Computed values

Formula & Space group & Case & Method & Result \\
\hline
intermetallic Zr$_4$NiPd$_3$Sn$_4$ & #42 & - & r2SCAN+rVV10 & DOS within ~0.4 eV of E$_F$ 0.788 states/eV per atom \\
SrGaP2O8 & C2/m & - & DFT (r2SCAN) & DOS within ~0.4 eV of E$_F$ 0.629 states/eV per atom \\
intermetallic Sr$_3$CaAu$_6$Ag$_2$ & #22 & at 2 gigapascals & DFT-PBEsol & DOS within ~0.4 eV of E$_F$ 0.344 states/eV per atom \\
uranium tungsten boride UWB$_4$ & #65 & (001) in-plane biaxial strain of +3% & DFT-PBEsol & DOS within ~0.4 eV of E$_F$ 0.899 states/eV per atom; spin polarisation near the Fermi level 5.85 %; strain energy E$_s$ 23.12 meV/atom; ⟨σ$_∥$⟩ (tension positive) 10.77 GPa \\